Simulation summary

| Formula | Symmetry | System | Theory | Remark | Formation energy [eV] |
|---|---|---|---|---|---|
| GaAl₃O₆ (gallium aluminum oxide) | R3, rhombohedral | neutral point defect Ga_Al (site 2 of 3), 40-atom simulation cell, with respect to the elemental phases | WC | doubtful: it includes the strain energy of another functional's geometry | 3.1 |
| Ge9Sn | R3m | neutral Ge vacancy (site 6 of 9), 30-atom cell, Sn-rich | PW91 | doubtful: it includes the strain energy of another functional's geometry | 2.0 |
| Ta₃Ge₅Si | C2, monoclinic | neutral point defect V_Ta (next to 9 Ge and 1 Si), 27-atom simulation cell, with respect to the elemental phases | r²SCAN+D3(BJ) | doubtful: it includes the strain energy of another functional's geometry | 2.8 |
| GeSi₄C | P3m1, trigonal | neutral point defect V_Si (site 4 of 4), 24-atom simulation cell, with respect to the elemental phases | GGA-PBE | doubtful: it includes the strain energy of another functional's geometry | 1.1 |
| Mg₅CdO₆ (magnesium cadmium oxide) | C2/m, monoclinic | neutral point defect V_O (next to 2 Cd and 4 Mg), 24-atom simulation cell, with respect to the elemental phases | MACE-MPA-0 (machine-learned potential) | - | 4.9 |
| K₂TaNbO₆ (potassium tantalum niobium oxide) | P4/mmm, tetragonal | neutral point defect Hᵢ, 30-atom simulation cell, with respect to the elemental phases | GGA-PBEsol | - | 3.1 |
| Si₂CGe | Pm, monoclinic | neutral point defect V_Ge (site 3 of 3), 24-atom simulation cell, with respect to the elemental phases | GGA-PBEsol | - | 1.0 |
| Zr₄C₃N | R3̄m, rhombohedral | neutral point defect Oᵢ, 32-atom simulation cell, with respect to the elemental phases | GGA-PBE | - | 0.9 |
| MnB₂ (manganese boride) | P6/mmm, hexagonal | neutral point defect V_B, 24-site supercell, μ_B at the B-rich limit | revTPSS | doubtful: it includes the strain energy of another functional's geometry | 0.8 |
| YPbPS | P4/mmm | neutral S-on-P antisite, 32-atom cell, from the pure elements | PET-OMAD-S (machine-learned potential) | - | -1.0 |
| In2GaN3 | P3m1 | neutral Ga vacancy (site 1 of 2), 36-atom cell, from the pure elements | GGA-PBE | - | 6.0 |
| CuCrS₂ (copper chromium sulfide) | R3m, rhombohedral | neutral point defect Cu_Cr, 28-atom simulation cell, with respect to the elemental phases | GGA-PBEsol | - | 1.3 |
| L21 Ni₂ZnGe | - | neutral point defect V_Ni, 32-atom simulation cell, with respect to the elemental phases | PET-OMat-S (machine-learned potential) | - | 0.2 |
| Al₃PAs₂ | Imm2, orthorhombic | neutral point defect V_P, 30-atom simulation cell, with respect to the elemental phases | MACE-MPA-0 (machine-learned potential) | - | 3.6 |
| FeCoNi intermetallic | P3m1, trigonal | neutral point defect Co_Fe, 27-atom simulation cell, with respect to the elemental phases | MACE-MPA-0 (machine-learned potential) | - | -0.1 |
| In₃GaSe₂S₂ | R3m, rhombohedral | neutral point defect V_Ga, 32-atom supercell, +2.4% in-plane biaxial strain, (0001)-oriented in the ordered crystal's frame, pure-element reservoirs | rev-vdW-DF2 | - | 2.2 |
| In₂GaAlSb₄ (indium gallium aluminum antimonide) | P4̄m2, tetragonal | neutral point defect Ga_Sb (next to 2 Ga and 2 In), 32-atom simulation cell, with respect to the elemental phases | GGA-PBE | doubtful | 0.9 |
| La₅Sn₃ intermetallic | P6₃/mcm, hexagonal | neutral point defect Hᵢ, 32-site supercell, μ_La at the La-rich limit | MACE-MPA-0 (machine-learned potential) | - | -0.9 |
| MoVS2Se2 | P-6m2 | neutral V vacancy, 24-atom cell, from the pure elements | LDA | doubtful: it includes the strain energy of another functional's geometry | 5.6 |
| Au₃Ag intermetallic | C2/m, monoclinic | neutral point defect Hᵢ, 36-site supercell, μ_Au at the Au-rich limit | r²SCAN | doubtful: it includes the strain energy of another functional's geometry | 1.0 |
| Mg₅In intermetallic | P6̄2m, hexagonal | neutral point defect V_Mg (next to 2 In and 10 Mg), 36-site supercell, μ_Mg at the Mg-rich limit | LAK | doubtful: it includes the strain energy of another functional's geometry | 0.6 |
| bridgmanite (MgSiO₃) | - | neutral point defect Si_Mg, 40-atom simulation cell, with respect to the elemental phases | MACE-MPA-0 (machine-learned potential) | - | 4.7 |
| GeSiO₄ | C222₁, orthorhombic | neutral point defect Si_Ge, 24-atom simulation cell, with respect to the elemental phases | r²SCAN | doubtful: it includes the strain energy of another functional's geometry | -4.0 |
| MgCdS₂ (magnesium cadmium sulfide) | R3̄m, rhombohedral | neutral point defect Mg_Cd, 28-atom simulation cell, with respect to the elemental phases | r²SCAN | - | -1.9 |